Simulation summary

TmCoGe2 in Cmcm / DFT-r2SCAN / electronic DOS at the Fermi energy: 0.41 per eV per atom
GdIn in Pmmm / DFT-r2SCAN / electronic DOS at the Fermi energy: 0.56 per eV per atom
Tb5Tl3 in P63/mcm / DFT-r2SCAN / electronic DOS at the Fermi energy: 1.13 per eV per atom
Ag5MnCl8 in I-4 / r2SCAN+U+rVV10 / electronic DOS at the Fermi energy: 0.53 per eV per atom
Ta4Nb3Mo4 in C2/m / DFT-r2SCAN / electronic DOS at the Fermi energy: 0.83 per eV per atom
BaIn in Pmma / DFT-r2SCAN / electronic DOS at the Fermi energy: 0.44 per eV per atom
Ni4ZnSi in C2/m / DFT-r2SCAN / electronic DOS at the Fermi energy: 0.53 per eV per atom
BaYNi10 in Pmmm / DFT-r2SCAN / electronic DOS at the Fermi energy: 0.77 per eV per atom
Mg6Ir in Cmcm / DFT-r2SCAN / electronic DOS at the Fermi energy: 0.44 per eV per atom
Y3Ir2Ag in P4/mmm / DFT-r2SCAN / electronic DOS at the Fermi energy: 0.52 per eV per atom
ThMgHg in P-62m / DFT-r2SCAN / electronic DOS at the Fermi energy: 0.21 per eV per atom
ordered Mg0.5Zn0.5Ni2 in F-43m / DFT-r2SCAN / electronic DOS at the Fermi energy: 0.90 per eV per atom